DFT results

Q: What does RPBE + transition-state theory with r2SCAN vibrations give for the molybdenum adatom on the silicon-terminated (101) face of MoSi<sub>2</sub> in the C11b structure (most stable termination, unreconstructed) (remark: the same calculation in r2SCAN missed its lab check on pure metals' adatoms; this ideal face wouldn't be stable in equilibrium; may not be converged with the cell's size)?
A: The log10 of the mass-transfer surface diffusivity δ<sub>s</sub>·D<sub>s</sub> in cm^3/s along [010] at 100 °C, stoichiometric composition is -47.0, the log10 of the mass-transfer surface diffusivity δ<sub>s</sub>·D<sub>s</sub> in cm^3/s along [010] at 300 °C, stoichiometric composition is -33.7 and the log10 of the mass-transfer surface diffusivity δ<sub>s</sub>·D<sub>s</sub> in cm^3/s along [010] at 400 °C, stoichiometric composition is -30.0.